Calculated properties

Crystal & Symmetry & Functional & Magnetic moment [μB/atom] \\
\hline
Mn2RhPd intermetallic & Cmmm & r²SCAN & 0.00 \\
iron rhodium niobium oxide FeRhNbO6 & P4_2nm & r2SCAN+U & 0.00 \\